Computed values

Calculations on the reaction [C2H6N]* + Ru(cymene)(chd) → [C2H6N]Ru(cymene)* + chd (Ru(cymene)(chd) = (1,3-cyclohexadiene)(p-cymene)ruthenium) at a full inhibitor layer of bis(dimethylamino)dimethylsilane (bound by SiMe2(NMe2)2 → SiC4H12N* + C2H6N*; 1.1 per nm²) on bare TiN(100) (1.78 nm² cell) with optB88-vdW//r2SCAN+rVV10 (remark: not checked against measurements; from a constrained structure, not a true saddle) yield a transition-state energy referenced to the reactants at infinite separation of 1.79 eV and an Ea from the adsorbed state of 2.81 eV. Calculations on the reaction Hf(NMe2)4 → Hf(NMe2)3* + NMe2* (Hf(NMe2)4 = tetrakis(dimethylamido)hafnium) at a full inhibitor layer of aniline (bound by aniline → C6H6N* + ½ H2; 3.7 per nm²) on bare Cu(110) (1.08 nm² cell, gas at 10 Pa) with transition-state theory on r2SCAN+rVV10 (remark: not checked against measurements; an unconfirmed saddle; with estimated vibrations) yield a log10 of the pre-exponential factor for the reaction from the adsorbed state in s⁻¹ at 250 °C of 9.9 and a common logarithm of the forward reaction rate coefficient (per second, from the adsorbed state) at 250 °C of -12.6. Calculations on H2 adsorbed on wurtzite CoO(0001) with 5.7 bridging OH per nm² (a model of cobalt's native oxide), carrying the product of Mo(CO)6 → Mo(CO)5* + CO (supercell area of 1.40 nm²) with transition-state theory on r2SCAN+rVV10 (remark: not checked against measurements) yield an activation energy of non-dissociative desorption at 250 °C (Arrhenius) of 0.04 eV, a log10(A_des / s⁻¹) for molecular desorption at 250 °C of 13.1, a log10 of the first-order rate constant for molecular desorption in s⁻¹ at 150 °C of 12.7, a log10 of the first-order rate constant for molecular desorption in s⁻¹ at 250 °C of 12.8, a log10 of the first-order rate constant for molecular desorption in s⁻¹ at 350 °C of 12.8 and a log10 of the first-order rate constant for molecular desorption in s⁻¹ at 450 °C of 12.8. Calculations on (cyclopentadienyl)tris(dimethylamido)zirconium adsorbed on a full inhibitor layer of aniline (bound by aniline + OH* → C6H6N* + H2O; 4.2 per nm²) on amorphous HfO2 surface with an OH density of 6.7 nm⁻² (supercell area of 1.19 nm²) with r2SCAN+rVV10 (remark: one patch of a glass that a learned potential made) yield a shortest C–H distance between the molecule and an inhibitor (C in the molecule, H in the inhibitor) of 2.62 Å, a height of the precursor Zr atom above the topmost heavy atom of the undisturbed layer of 1.9 Å and an adsorbate net charge from Bader analysis of 0.01 e.